According to phonons alone in r2SCAN, at 300 K, Sc5ZrN6 [C2/m] has an electron λ_mfp (300 K, r2SCAN) of 19.8 nm.
At the r2SCAN level, PdPtS2 [Pmmm] (temperature: 300) shows a highest principal lattice thermal conductivity (LTC) at 300 K from an r2SCAN phonon BTE calculation of 67.93 W m-1 K-1, an isotope-pure κ_ph at T = 300 K, averaged over directions (BTE, r2SCAN) of 55.44 W m-1 K-1, a Γ_4ph/Γ_total of heat-carrying phonons at 300 K (r2SCAN, BTE) of 8.9 %, a thermal-conductivity-weighted median phonon mean free path at 300 K from r2SCAN BTE calculations of 146.4 nm, a lattice thermal conductivity along the a axis at 300 K from the Boltzmann transport equation with r2SCAN of 43.63 W m-1 K-1 and a component of the lattice thermal conductivity tensor along b at 300 K (DFT-r2SCAN, BTE) of 67.93 W m-1 K-1.
At the r2SCAN level, ScS [P-6m2, hexagonal] (spin-orbit: if heavy) shows an ω_log (r2SCAN, with any SOC correction) of 22.8 meV, a r2SCAN London penetration depth λ_L in the clean limit, including any SOC correction of 69 nm, an intrinsic coherence length ξ_0 (r²SCAN, SOC-corrected where applicable) of 162 nm, a relative width of the superconducting gap distribution on the Fermi surface in r2SCAN, with any spin-orbit coupling correction of 29 % and a λ⟨ω²⟩ (r2SCAN, with any SOC correction) of 337 meV².
According to r2SCAN, GdZn3P3 [P6_3/mmc, hexagonal] has an atomic volume of 19.5 Å³ per atom.
According to HSE06, Al4Si3O12 [Pnma, orthorhombic] has a calculated energy band gap of 7.09 eV.
According to r2SCAN+rVV10, TlSbSe2 [P-1] has a formation energy per atom of -0.39 eV/atom.
According to r2SCAN, SrCa3Te4 [Pm-3m] has a bulk elastic modulus of 39 GPa.
At the r2SCAN level, MgBeS2 [I-42d, tetragonal] shows a ρ of 2.23 g/cm3, an E_hull (compound itself excluded from the hull) of 63 meV/atom and a cohesion energy of 4.24 eV/atom.
According to r2SCAN+rVV10, Hf2As3 [P4/nmm, tetragonal] has a transport spin polarization (negative if minority spins dominate) of 0.00 %, a root-mean-square Fermi speed ⟨v_F²⟩^(1/2) of 9.37 10⁵ m/s, a lowest Drude plasma frequency in any crystal direction of 0.86 eV, a resistivity–mean free path product of 20.6 10⁻¹⁶ Ω m², a ρλ along the best axis of 13.9 10⁻¹⁶ Ω m² and a worst-axis ρλ product of 430.5 10⁻¹⁶ Ω m².
At the r2SCAN level, ZrCd [P4/mmm, tetragonal] shows a ρ of 7.84 g/cm3, a cohesion energy of 3.53 eV/atom and a DOS at E_F of 0.576 per eV per atom.
According to r2SCAN, the (211) Mg4Pd3Cu surface [Im-3m, cubic] has an E_vac − E_F of 3.86 eV.
According to r2SCAN+U, ScCrTeO6 [P-31c, trigonal] has a formation energy per atom of -2.33 eV/atom.
According to first-order quasi-harmonic phonons in HSE06 (with r2SCAN's k-mesh correction), CaAs2O6 [P-31m, trigonal] has a V(300 K) from first-order QHA with HSE06 of 11.59 Å³ per atom and a degree of cancellation of the positive part of the thermal expansion by negative-γ phonon modes at 300 K with the HSE06 hybrid functional of 2 %.
According to linear response in r2SCAN, MoGe [P2_13, cubic] (spin-orbit: if heavy) has an electron-phonon coupling constant of 1.05.
According to r2SCAN, Ni3InGaGe [P-6m2, hexagonal] (spin-orbit: if heavy) has an e-ph-limited resistivity at 300 K, minimised over current direction of 5.84 μΩ-cm, a maximum-to-minimum directional resistivity ratio of 5.11, a phonon-limited resistivity at 77 K from the Ziman formula (r2SCAN, including any spin-orbit correction) of 1.99 μΩ-cm, a d ln ρ_e-ph/dT at T = 300 K (r2SCAN, SOC-corrected where applicable) of 0.362 % per K, a τ_Drude (300 K, r2SCAN, SOC-corrected where applicable) of 15.1 fs and a plasma frequency (r2SCAN, with any SOC correction) of 5.07 eV.
At the HSE06 level, CsHf2V3O12 [R-3c, rhombohedral] (temperature: 300) shows a maximum directional lattice thermal conductivity κ_lat at T = 300 K (BTE with HSE06 force constants) of 1.43 W m-1 K-1, a Tr(κ_L)/3 of the isotope-pure crystal at 300 K from the phonon Boltzmann equation with HSE06 of 1.35 W m-1 K-1, a fractional four-phonon scattering rate Γ_4/Γ_tot of heat-carrying phonons at 300 K from the HSE06 Boltzmann transport equation (BTE) of 22.5 %, a phonon mean free path at which the normalized cumulative κ_L reaches 0.5 (BTE with HSE06, T = 300 K) of 6.8 nm, a κ_ph(300 K) along a from HSE06 Boltzmann transport calculations of 1.32 W m-1 K-1 and a lattice contribution to the thermal conductivity along b at 300 K (Boltzmann transport, HSE06 hybrid functional) of 1.32 W m-1 K-1.
According to r2SCAN, CaPd3Ti4O12 [I23] has a ρ of 5.85 g/cm3 and a cohesion energy of 5.82 eV/atom.
At the r2SCAN+rVV10 level, Pd5P8S2 [P21/c] shows a total magnetic moment per atom of 0.00 μB per atom.
According to Boltzmann equation in PET-OMat, on a structure that the potential relaxed and DFT didn't, CrTaO4 [P2/m, monoclinic] (temperature: 300) (remark: without scattering by spins) has a BTE-calculated LTC along the b axis at 300 K using a machine-learning force field (MLFF) of 33.01 W m-1 K-1 and a lattice thermal conductivity along the c axis at 300 K (BTE, MLIP) of 8.77 W m-1 K-1.
At the r2SCAN+U level, HfVO3 [R-3, rhombohedral] shows a bulk elastic modulus of 169 GPa.
According to HSE06, Ba2YVO6 [Fm-3m, cubic] has a calculated energy band gap of 2.84 eV.
At the HSE06 level, SnAs2 [Pbam, orthorhombic] shows a calculated minimum vertical gap between the valence and conduction bands of 0.94 eV, a ρ of 5.20 g/cm3 and an E_hull (compound itself excluded from the hull) of 2 meV/atom.
At the r2SCAN level, Y5Si2B8 [P4/mbm, tetragonal] shows a formation energy per atom of -0.75 eV/atom.
At the r2SCAN+rVV10 level, nowackiite (Cu6Zn3As4S12) shows a calculated minimum vertical gap between the valence and conduction bands of 1.05 eV.